Calculated properties

[DFT (PBEsol)] AgCuNiSn (space group R-3m, No. 166): electronic DOS in a window of about ±0.2 eV centered on the Fermi energy = 0.421 states/eV per atom, Voigt–Reuss–Hill shear modulus = 27.84 GPa, VRH Young's modulus = 78.31 GPa, c11 = 210.3 GPa, c12 = 115.2 GPa, c13 = 93.00 GPa
[optB86b-vdW] PdCo2NiGe2 (space group P3m1), (11-20) surface, 6.0 Å film (remark: doubtful: it includes the strain energy of another functional's geometry): surface energy per unit area = 1.74 J/m²
[OFR2] V2CoOs (space group P4/mmm) (remark: doubtful: it includes the strain energy of another functional's geometry): formation energy referenced to the Pm-3m phases of VCo and VOs = -32.50 meV/atom
[DFT (PBEsol)] Ba5Sr2Au2 (space group P-3m1), (11-20) surface, 6.7 Å film: work function = 2.50 eV
[PET-OMat-S (machine-learned potential)] Ir3Ti4V(100) slab (space group I4/mmm, No. 139), 4.3 Å film: surface energy per unit area = 1.97 J/m²
[r²SCAN+SOC] rock-salt CdSe, Sr replacing Cd, 1 in 16: substitutional energy = -3.18 eV
[r2SCAN meta-GGA] TiSe (space group Pnma): electronic DOS in a window of about ±0.4 eV centered on the Fermi energy = 0.570 states/eV per atom
[DFT (PBEsol)] CsTl4I5 (space group Immm): B0 = 16 GPa